Ag2F3 (C2/c) by HSE06 hybrid DFT => calculated VBM–CBM gap 2.26 eV
ZrCuF6 (C2/m) by HSE06 hybrid DFT => calculated VBM–CBM gap 4.78 eV
Li2B24C (P-4n2) by HSE06 hybrid DFT => calculated VBM–CBM gap 0.00 eV
OsTbB2 (Pnma) by r2SCAN meta-GGA (remark: 4f levels left out) => calculated VBM–CBM gap 0.00 eV